Calculated properties

1. Sc₂Ni₂Cu intermetallic [Immm, #71]: r2SCAN+rVV10 ΔH_f -0.4 eV atom⁻¹
2. B2 CuSc [Pm-3m, #221]: r2SCAN+rVV10 ΔH_f -0.3 eV atom⁻¹
3. VK₂S₂F [P-3m1, #164]: DFT-r2SCAN volume 20 A^3/atom
4. Gd5Te7 [P-1], temperature: 300: DFT-r2SCAN (remark: without scattering by electrons or spins; metallic, and in good metals electrons carry most of the heat; the lattice part leaves out scattering by electrons, so may be too high) LTC in the direction of easiest heat flow at 300 K from the phonon Boltzmann equation at the r2SCAN level 2.91 W/m·K, average lattice thermal conductivity κ_L at 300 K without isotope scattering (Boltzmann transport equation, r2SCAN) 2.47 W/m·K, lattice thermal conductivity along the a axis at 300 K from the Boltzmann transport equation with r2SCAN 2.49 W/m·K, lattice thermal conductivity along the b axis at 300 K (BTE, r2SCAN) 2.03 W/m·K, lattice contribution to the c-axis thermal conductivity at 300 K from Boltzmann transport theory at the r2SCAN level 2.85 W/m·K
5. Zr4AsTe5 [C2/m]: r2SCAN+rVV10 volume 27 A^3/atom
6. La₃BiS₆ (lanthanum bismuth sulfide) [R-3, #148]: DFT-r2SCAN bulk elastic modulus 60 GPa
7. Al₃AgAs₂Te₂ [P-4m2, #115]: r2SCANh low-frequency dielectric constant 9
8. SrWN₃ (strontium tungsten nitride) [C2/m, #12]: DD-r2SCANH with spin-orbit coupling minimum direct energy gap less the fundamental gap with the dielectric-dependent hybrid DD-r²SCANH 0.12 eV
9. Ba₂S₃ (barium sulfide) [I4₁md, #109]: DFT-r2SCAN ρ 4.22 g cm⁻³, E_hull (compound itself excluded from the hull) 49 meV/atom, cohesive energy of the solid 4.51 eV atom⁻¹ [measured: density 4.13 g/cm³ (single crystal, X-ray density, X-ray diffraction)]
10. In₅Te₃ (indium telluride) [Cmcm, #63], (221) slab: r2SCAN+rVV10 work function 4.3 eV
11. RbTlHfSe₃ (rubidium thallium hafnium selenide) [P2₁/m, #11]: r2SCAN+rVV10 ρ 6.70 g cm⁻³, E_hull (compound itself excluded from the hull) 1 meV/atom, cohesive energy of the solid 4.29 eV atom⁻¹
12. Ba₃SrTa₂O₉ (barium strontium tantalum oxide) [P6₃/m, #176], (10-14) slab: DFT-r2SCAN surface energy per unit area 0.8 J/m2
13. Y₃AlSe₆ (yttrium aluminum selenide) [Cmc2₁, #36]: DFT-r2SCAN magnetic moment 0.0 μ_B/atom
14. VTc₂Si (vanadium technetium silicide) [Fm-3m, #225]: DFT-PBEsol bulk resistivity at room temperature 14 μΩ-cm
15. RePd3 [P-6m2]: r2SCAN+rVV10, from the optical spectrum plasma frequency of the conduction electrons 6.45 eV
16. Ba₂NiZn intermetallic [R3m, #160]: Meep, on r2SCAN+rVV10 photomask dense-line image contrast 96.2 %, mask's best-focus shift between two pitches 14.7 nm
17. brownmillerite In₂Sr₂O₅: DFT-r2SCAN ρ 5.73 g cm⁻³, E_hull (compound itself excluded from the hull) 46 meV/atom, cohesive energy of the solid 4.87 eV atom⁻¹
18. NbNiP₂ (niobium nickel phosphide) [Pnma, #62]: DFT-r2SCAN ρ 6.46 g cm⁻³, E_hull (compound itself excluded from the hull) 11 meV/atom, cohesive energy of the solid 5.26 eV atom⁻¹, total density of states (TDOS) at E_F 0.32 per eV per atom [measured: density 6.25 g/cm³ (orthorhombic, directly measured density)]
19. Si₃Te₄ [R-3m, #166]: r2SCAN+D4 ΔH_f 0.1 eV atom⁻¹
20. Na6Au2Zn [R-3m]: DFT-r2SCAN volume 25 A^3/atom
21. VOF₂ [Cc, #9]: r2SCAN+U magnetic moment 0.0 μ_B/atom
22. TaI₄ (tantalum iodide) [C2/m, #12], (323) slab: r2SCAN+rVV10 surface energy per unit area 0.2 J/m2
23. Ba₄Bi₂O (barium bismuth oxide) [I4mm, #107]: r2SCAN, an upper bound energy gain from the polar distortion 5.6 meV/atom, polarisation switching energy barrier E_b 5.6 meV/atom
24. Hf3O3N2 [Cmcm]: r2SCAN+rVV10 magnetic moment 0.0 μ_B/atom
25. SrGeTeO₆ [P312, #149]: DFT-r2SCAN lattice thermal conductivity along the a axis at 300 K from the Boltzmann transport equation with r2SCAN 12.31 W/m·K, lattice thermal conductivity along the b axis at 300 K (BTE, r2SCAN) 12.31 W/m·K, lattice contribution to the c-axis thermal conductivity at 300 K from Boltzmann transport theory at the r2SCAN level 5.71 W/m·K, Λ_50 at 300 K (phonon BTE, r2SCAN) 34.7 nm, average lattice thermal conductivity κ_L at 300 K without isotope scattering (Boltzmann transport equation, r2SCAN) 10.29 W/m·K, relative weight of four-phonon processes in the scattering of heat-conducting phonons at 300 K (r2SCAN Boltzmann transport) 5.0 %
26. Ag2CdGeTe2Se2 [C2], (201) surface: DFT-r2SCAN surface energy per unit area 0.3 J/m2
27. MgAg₂GeS₄ [Pc, #7], temperature: 600, bands: hse06, carriers: electrons, doping: 19: perturbation theory (r2SCAN) ion-clamped dielectric constant passed to AMSET 5.6
28. GeVO2 [R-3m]: DFT-r2SCAN shear modulus G 64 GPa, Young's modulus 164 GPa
29. CdSiAsP [I2₁2₁2₁, #24]: HSE06 with spin-orbit coupling where it matters, at 300 K hole density-of-states effective mass (HSE06) 0.37 m0
30. CaAl₂P₂ (calcium aluminum phosphide) [P6₃/mmc, #194]: DD-r2SCANH computed band-gap energy 1.0 eV
31. Y₂BiO₂ (yttrium bismuth oxide) [I4/mmm, #139]: DFT-PBEsol bulk elastic modulus 76 GPa
32. Lu₂O₃ (lutetium oxide) [Ia-3, #206]: DD-r2SCANH with spin-orbit coupling computed band-gap energy 6.4 eV [measured: band gap 5.8 eV (cubic)]